Computed values

According to DD-PBE0 on r2SCAN geometries, an extra Ti atom in porous organosilicate glass (SiCOH) with two methyl groups to three Si (mean over cells' lowest sites) (remark: not checked against measurements; the glass is a bond-switching model) has a (+2/+1) defect level above the top of the valence band of 5.94 eV.

According to r2SCAN on r2SCAN+rVV10 geometries, a Sb atom (in ClHOSb; bonded to O and Cl, and to O of the surface) of the adsorbed product of the step O-SbCl2* + H2O → O-SbCl(OH)* + HCl (earlier: SbCl3 binds at O-H and loses Cl as HCl) on α-cristobalite SiO2(101) with 4.9 single silanols per nm² (coverage 0.61 per nm²) (remark: the product may have lower forms) has a Bader charge on Sb in the ground state of 1.86 e.

At the PBE0-D3(BJ) on r2SCAN+rVV10 geometries level, the reaction Hf-O + H2 → Hf-H + H-O of one molecule with one Hf-O bond in amorphous-phase Hf2Si2O5N2 (at one 2.21 Å bond picked for a low transition state, with the attacked Hf bonded to 6 O, and the leaving O to 3 Hf at angles of 99° and 137° to the bond) (remark: a learned potential made the glass) shows a computed Eg(Γ) before the molecule arrives of 4.85 eV and a computed cell bandgap at the Γ point with the molecule adjacent, prior to reaction of 4.89 eV.

According to optB88-vdW on rev-vdW-DF2 geometries, an ordered monolayer of the carboxylic acid C13H26O2 (R-COOH → RCOO* + ½ H2, R = dodecyl) on bare Ta(110) substrate (5.21 molecules per nm², 2 per cell) (remark: not checked against measurements; a carboxylate has bent over, and binds through its carbon too) has a ΔE_rxn per molecule (vs uncoated surface + gas, negative if favourable) of -4.46 eV.

At the TASK on r2SCAN geometries level, AlAs (space group F-43m) doped with 6.8×10²⁰ cm⁻³ Ge occupying 3.12% of the As sublattice (periodic array of neutral dopants, at the undoped r2SCAN lattice, no spin-orbit coupling) (remark: not checked against measurements) shows a valence-band shift ΔEv relative to the undoped crystal, aligned at the host cores of 0.214 eV, a spectral weight PKm(k) of the valence band edge state of 78 %, an atom-projected weight of Ge at the valence band edge EV of 17 %, a change in CBM energy due to doping, with the host atom cores as reference of 0.041 eV, a Bloch spectral weight of the CB edge of 100 % and a CBM weight on Ge of 1.2 %.

At the DD-PBE0 on HSE06 geometries level, Hf on Al's site next to a vacancy of N in wurtzite AlN in P63mc (charge 0, spin 1, about Cs symmetry, nucleus: Al with 3 N at 1.90 to 1.92 Å, 2.92 Å from the atom with the most spin, mean of 2 alike) shows a ²⁷Al CQ of 3.99 MHz and a site spin magnetisation (Voronoi-cell integration) of 0.226 electrons.

At the rev-vdW-DF2 level, a 6-layer stack of BN in Ab Bc Ca Bc Ab Bc stacking (sites lettered from the bottom, anions in capitals) (remark: not checked against measurements) shows an a (fixed at the monolayer value) of 2.509 angstrom, an out-of-plane potential difference (top minus bottom, in vacuum) of 133.1 mV and a vertical 2D polarization (up is positive) of 1.178 pC/m.

According to rev-vdW-DF2, AlH(CH3)2(ad) → Al(CH3)2(ad) + H(ad) on Al/Ni-terminated NiAl(110) precovered with CH3 at 5.3 × 10¹⁴ cm⁻² (0.94 nm² cell) (remark: this method missed its lab check on clean surfaces' barriers) has an activation energy from the adsorbed reactant of 0.25 eV, a reverse barrier referenced to the products adsorbed separately of 0.28 eV, an ETS − E(gas-phase reactant) of -1.70 eV and a ΔETS relative to the clean surface (gas-phase reference for both) of 0.02 eV.